Computed values

We ran HSE06 on Al₃GaBAs₅ [No. 160] (R3m ordering, 29% unlike pairs) and found that its average volume per atom is 21.1 A^3/atom. When GaNiAu₄ [No. 65] is calculated with r2SCAN, the average volume per atom is 15.9 A^3/atom.